Task: estimate the r²SCAN result for an O atom (bonded to 1 Ga and 2 Zn; 2.84 Å from the defect) at an O vacancy holding one H (charge -1; as H on metal; the missing O was bonded to 1 Ga and 3 Zn; nearest metals Ga at 1.8 Å, Zn at 2.6 Å, Zn at 2.6 Å, Zn at 2.7 Å and Ga at 2.8 Å) in amorphous gallium zinc oxide with an atomic Ga:Zn ratio of 1:1 (remark: such values missed their lab check; a learned potential made the glass; metals trap two of the electrons; includes a lasting rearrangement of the glass).
Answer: ¹⁷O quadrupolar coupling constant C_Q 3.47 MHz and electric-field-gradient (EFG) asymmetry η 0.36

Task: estimate the r²SCAN result for an O atom (neighbours Zn at 2.17 Å (which has 5 O), In at 2.27 Å (5 O), In at 2.28 Å (5 O), In at 2.30 Å (5 O), In at 2.31 Å (6 O); 2.33 Å from the defect) at an O vacancy (charge 0; the missing O was bonded to 3 In; nearest metals In at 1.7 Å, In at 2.3 Å, In at 2.5 Å, In at 3.0 Å and In at 3.2 Å) in amorphous indium zinc oxide with an atomic In:Zn ratio of 2:1 (remark: such values missed their lab check; a learned potential made the glass; the structure isn't a minimum in HSE06).
Answer: ¹⁷O quadrupolar coupling constant C_Q 1.80 MHz and electric-field-gradient (EFG) asymmetry η 0.85

Task: estimate the r²SCAN result for an O atom (bonded to 3 Ga at 1.86 to 1.92 Å) in amorphous oxide with a metal composition of In:Ga:Zn = 1:3:2 (quenched, defect-free, sample ID 6) (remark: such values missed their lab check; a learned potential made the glass).
Answer: ¹⁷O quadrupolar coupling constant C_Q 4.71 MHz and electric-field-gradient (EFG) asymmetry η 0.26

Q: What does HSE06 on r2SCAN geometries give for an O atom (bonded to 1 In, 1 Ga and 1 Zn; 2.68 Å from the defect) at an O vacancy with one H 2.4 Å away (charge -1; as H on metal; the missing O was bonded to 3 In and 1 Ga; the metals nearest to the vacant site are Ga at 1.4 Å, In at 1.9 Å, In at 2.1 Å, In at 2.5 Å and Ga at 3.4 Å) in InGaZnO4 in the amorphous state (remark: such values missed their lab check; a learned potential made the glass; it may ionize in a larger cell; metals trap two of the electrons, and in HSE06 such forms are almost never as stable as charge +1; the sign means little, as η is near 1)?
A: The ¹⁷O quadrupolar coupling constant C_Q is 5.44 MHz.

Q: What does r²SCAN give for an O atom (neighbours In at 2.15 Å (which has 5 O), In at 2.17 Å (5 O), In at 2.27 Å (6 O), In at 2.38 Å (6 O); 2.65 Å from the defect) at an O vacancy (charge +2; the missing O was bonded to 4 In; nearest metals In at 2.2 Å, In at 2.4 Å, In at 2.5 Å, In at 2.8 Å and Zn at 3.3 Å) in amorphous In-Ga-Zn oxide (In:Ga:Zn = 3:1:1) (remark: such values missed their lab check; a learned potential made the glass; includes a lasting rearrangement of the glass; the sign means little, as η is near 1)?
A: The ¹⁷O quadrupolar coupling constant C_Q is -2.73 MHz and the electric-field-gradient (EFG) asymmetry η is 1.

Task: estimate the r²SCAN result for an O atom (bonded to 3 In; to 2 In and 1 Ga without the defect; 1.71 Å from the defect) at an O vacancy (charge +2; the missing O was bonded to 3 In and 1 Zn; nearest metals In at 2.3 Å, In at 2.3 Å, Zn at 2.5 Å, In at 2.5 Å and Ga at 3.4 Å) in amorphous In-Ga-Zn oxide (In:Ga:Zn = 3:2:1) (remark: such values missed their lab check; a learned potential made the glass; includes a lasting rearrangement of the glass).
Answer: ¹⁷O quadrupolar coupling constant C_Q 4.43 MHz and electric-field-gradient (EFG) asymmetry η 0.34

Task: estimate the r²SCAN result for an O atom (bonded to 1 Ga and 2 Zn; 3.58 Å from the defect) at an O vacancy (charge 0; the missing O was bonded to 4 Zn; nearest metals Zn at 1.5 Å, Zn at 1.6 Å, Zn at 1.9 Å, Zn at 2.2 Å and Zn at 3.1 Å) in amorphous Ga-Zn oxide (Ga:Zn = 1:2) (remark: such values missed their lab check; a learned potential made the glass).
Answer: ¹⁷O quadrupolar coupling constant C_Q 5.07 MHz and electric-field-gradient (EFG) asymmetry η 0.29

Q: What does HSE06 on r2SCAN geometries give for an O atom (bonded to 2 In and 1 Ga; 2.89 Å from the defect) at an O vacancy (charge +2; the missing O was bonded to 3 In and 1 Ga; nearest metals Ga at 1.8 Å, In at 2.1 Å, In at 2.1 Å, In at 2.6 Å and Ga at 3.8 Å) in amorphous In-Ga oxide (In:Ga = 2:1) (remark: such values missed their lab check; a learned potential made the glass; includes a lasting rearrangement of the glass; the sign means little, as η is near 1)?
A: The ¹⁷O quadrupolar coupling constant C_Q is 4.96 MHz.

Task: estimate the r²SCAN result for an O atom (bonded to 1 In and 3 Zn; 2.02 Å from the defect) at interstitial H (charge +1; as a hydroxyl; nearest metals Zn at 2.2 Å, Zn at 2.3 Å, Zn at 2.5 Å, Zn at 2.7 Å and Zn at 2.7 Å) in amorphous indium zinc oxide with an atomic In:Zn ratio of 1:3 (remark: such values missed their lab check; a learned potential made the glass).
Answer: ¹⁷O quadrupolar coupling constant C_Q -2.12 MHz and electric-field-gradient (EFG) asymmetry η 0.85

Q: What does HSE06 on r2SCAN geometries give for an O atom (bonded to 1 In, 1 Ga and 1 Zn; 3.23 Å from the defect) at an O vacancy holding one H (charge -1; as H on metal; the missing O was bonded to 1 In, 2 Ga and 1 Zn; nearest metals Ga at 1.6 Å, Ga at 1.8 Å, Zn at 2.5 Å, In at 2.8 Å and Ga at 3.3 Å) in amorphous oxide with a metal composition of In:Ga:Zn = 2:3:1 (remark: such values missed their lab check; a learned potential made the glass; metals trap two of the electrons, and in HSE06 such forms are almost never as stable as charge +1)?
A: The ¹⁷O quadrupolar coupling constant C_Q is 5.37 MHz.

Task: estimate the r²SCAN result for an O atom (bonded to 2 In and 1 Ga at 1.87 to 2.18 Å) in amorphous indium gallium oxide with an atomic In:Ga ratio of 3:1 (quenched, defect-free, sample ID 5) (remark: such values missed their lab check; a learned potential made the glass).
Answer: ¹⁷O quadrupolar coupling constant C_Q 4.78 MHz and electric-field-gradient (EFG) asymmetry η 0.11

Q: What does LAK on r2SCAN geometries give for an O atom (bonded to 3 Ga; 2.84 Å from the defect) at an O vacancy holding two H (charge 0; as two H on metals; the missing O was bonded to 3 Ga; nearest metals Ga at 1.8 Å, Ga at 2.1 Å, Ga at 2.2 Å, Zn at 3.4 Å and Ga at 3.5 Å) in amorphous gallium zinc oxide with an atomic Ga:Zn ratio of 2:1 (remark: such values missed their lab check; a learned potential made the glass)?
A: The ¹⁷O quadrupolar coupling constant C_Q is 4.98 MHz.

Q: What does r²SCAN give for an O atom (bonded to 3 Ga; 2.88 Å from the defect) at interstitial H (charge +1; as a hydroxyl; nearest metals Ga at 2.3 Å, Ga at 2.4 Å, Ga at 2.7 Å, Ga at 2.7 Å and Ga at 3.0 Å) in amorphous Ga2O3 (remark: such values missed their lab check; a learned potential made the glass)?
A: The ¹⁷O quadrupolar coupling constant C_Q is 5.15 MHz and the electric-field-gradient (EFG) asymmetry η is 0.80.

Q: What does HSE06 on r2SCAN geometries give for an O atom (bonded to 3 Ga; to 2 Ga without the defect; 2.53 Å from the defect) at interstitial H (charge -1; as H on metal; nearest metals Ga at 1.5 Å, In at 2.5 Å, Ga at 2.8 Å, Ga at 2.9 Å and Ga at 3.2 Å) in amorphous indium gallium oxide with an atomic In:Ga ratio of 1:5 (remark: such values missed their lab check; a learned potential made the glass; usually not the lowest form at this charge)?
A: The ¹⁷O quadrupolar coupling constant C_Q is 5.41 MHz.

Task: estimate the r²SCAN result for an O atom (bonded to 4 Ga at 1.88 to 2.14 Å) in amorphous gallium zinc oxide with an atomic Ga:Zn ratio of 5:1 (quenched, defect-free, sample ID 7) (remark: such values missed their lab check; a learned potential made the glass).
Answer: ¹⁷O quadrupolar coupling constant C_Q -1.82 MHz and electric-field-gradient (EFG) asymmetry η 0.79

Q: What does HSE06 on r2SCAN geometries give for an O atom (bonded to 3 In and 1 Zn at 1.96 to 2.24 Å) in amorphous oxide with a metal composition of In:Ga:Zn = 1:2:1 (quenched, defect-free, sample ID 5) (remark: such values missed their lab check; a learned potential made the glass)?
A: The ¹⁷O quadrupolar coupling constant C_Q is -2.20 MHz.